At the HSE06 level, ordered Ga$_{0.2}$Al$_{0.8}$As$_{0.8}$Sb$_{0.2}$ (space group Cm, #8) shows a hole mass (harmonic mean over directions) of 0.271 m_e.
According to N12, LuLiS$_{2}$ (space group I4$_{1}$/amd, #141) has a hole mass (harmonic mean over directions) of 0.584 m_e.
At the r2SCAN+D3(BJ) level, an isolated sheet of Mo$_{2}$WS$_{6}$ (space group Cm, #8) (N = 4 layers) shows a hole mass (harmonic mean over directions) of 0.834 m_e.
At the MVS level, PtZr$_{4}$HfS$_{12}$ (space group C2/m, #12) shows a hole mass (harmonic mean over directions) of 0.956 m_e.
According to PBEsol, NbTaScYO$_{8}$ (space group P2, #3) has a hole mass (harmonic mean over directions) of 1.927 m_e, a highest zone-centre vibration of the computed cell of 806.6 cm⁻¹ and an energy of mixing from Sc2TaNbO8 and Y2TaNbO8 in the P2 structure of 22.61 meV/atom.
At the PBEsol level, Ti$_{4}$MgCa$_{3}$O$_{12}$ (space group Pm, #6) shows a hole mass (harmonic mean over directions) of 1.607 m_e.
At the HSE06 level, RbNa2As (space group Pmmn) (remark: doubtful) shows a hole mass (harmonic mean over directions) of 1.067 m_e.
At the LDA+U level, an isolated sheet of CrLiBr$_{4}$ (space group P2/m, #10) (N = 3 layers) shows a hole mass (harmonic mean over directions) of 0.834 m_e and a largest spin moment on one atom of 3.212 μB.
According to PBEsol, Nb$_{2}$ScYO$_{8}$ (space group I-4, #82) (remark: doubtful) has a hole mass (harmonic mean over directions) of 1.850 m_e.
According to HISS, NbCoGe (space group F-43m) (remark: doubtful) has a hole mass (harmonic mean over directions) of 0.632 m_e.
At the r2SCAN level, CuBSTe (space group I2$_{1}$2$_{1}$2$_{1}$, #24) shows a hole mass (harmonic mean over directions) of 0.383 m_e, a shear modulus (Hill average) of 46.66 GPa, a Young's modulus (Hill average) of 118.9 GPa, a Poisson's ratio (Hill average) of 0.274, a longitudinal speed of sound in a polycrystal of 5.213 km/s and a transverse speed of sound in a polycrystal of 2.908 km/s.
At the LDA level, an isolated sheet of BiCaBS$_{4}$ (space group C2/m, #12) (thickness 1 layer) (remark: doubtful) shows a hole mass (harmonic mean over directions) of 0.519 m_e.
According to HSE06, ordered FeSi$_{0.875}$Ge$_{0.125}$ (space group R3, #146) (remark: doubtful) has a hole mass (harmonic mean over directions) of 1.536 m_e.
At the MS-PBEl level, Cd$_{2}$Pb$_{3}$S$_{5}$ (space group C2/m, #12) shows a hole mass (harmonic mean over directions) of 0.282 m_e.
At the PBEsol level, IrNaRb$_{2}$Cl$_{6}$ (space group P-3m1, #164) shows a hole mass (harmonic mean over directions) of 2.832 m_e, a shear modulus (Hill average) of 6.41 GPa, a Young's modulus (Hill average) of 15.89 GPa, an elastic constant C11 of 24.64 GPa and an elastic constant C12 of 7.10 GPa.
At the LDA level, ZnLi$_{4}$N$_{2}$ (space group R-3m, #166) shows a hole mass (harmonic mean over directions) of 1.187 m_e.
At the PBEsol level, LiCu3Cl4 (space group I-42m) shows a hole mass (harmonic mean over directions) of 1.281 m_e and a median energy of the optical transitions of 7.617 eV.
According to r2SCAN, TlFr$_{4}$Br$_{5}$ (space group I4, #79) (remark: doubtful) has a hole mass (harmonic mean over directions) of 3.075 m_e.
At the PBEsol level, Cs5AuBr4 (space group I4/mmm) shows a hole mass (harmonic mean over directions) of 0.832 m_e, a shear modulus (Hill average) of 5.44 GPa, a Young's modulus (Hill average) of 14.19 GPa, an elastic constant C11 of 19.04 GPa and an elastic constant C12 of 13.50 GPa.
According to r2SCAN+D3(BJ)-ATM+SOC, ZrCu$_{2}$S$_{3}$ (space group P2$_{1}$/m, #11) (remark: doubtful) has a hole mass (harmonic mean over directions) of 1.108 m_e.
At the mBJ level, ZnLiNaTe$_{2}$ (space group P3m1, #156) shows a hole mass (harmonic mean over directions) of 0.629 m_e.
According to AK13, Na4AlGaF10 (space group C2/m) (remark: doubtful) has a hole mass (harmonic mean over directions) of 5.819 m_e.
At the PBEsol level, ordered Fr$_{2}$Sb$_{0.5}$As$_{2.5}$ (space group Cm, #8) shows a hole mass (harmonic mean over directions) of 0.426 m_e and an energy of mixing from Fr2Sb3 and Fr2As3 in the Fmmm structure of 8.893 meV/atom.
At the r2SCAN level, Cs3GaAs2 (space group C2/c) (remark: doubtful) shows a hole mass (harmonic mean over directions) of 2.183 m_e.